{"formula": "PbIn2CdAs4", "sg": "I-42m", "case": "(103) slab", "xc": "r²SCAN+rVV10", "specific surface energy [J m⁻²]": 0.65}
{"formula": "MnAl2", "sg": "C2/c", "xc": "r²SCAN", "shear modulus [GPa]": 72, "elastic modulus (E) [GPa]": 173}
{"formula": "In2CoTe4", "sg": "P3m1", "xc": "r²SCAN+rVV10", "enthalpy of formation [eV/atom]": -0.22}
{"formula": "Nb2SeS2", "sg": "C2221", "xc": "optB88-vdW", "enthalpy of formation [eV/atom]": -1.12}